First-principles data

ωB97M-V//ωB97X-D3(BJ) predicts that gaseous YCl3(OH2) (name: aquatrichloroyttrium) has a Y 5s share of the extra electron's orbital in the relaxed anion of 39 %, a Y 4d share of the extra electron's orbital in the relaxed anion of 36 %, a share of the extra electron's orbital in the relaxed anion that lies outside the free atoms' occupied shells of 21 % and a root-mean-square radius of the extra electron's orbital in the relaxed anion of 2.2 Å.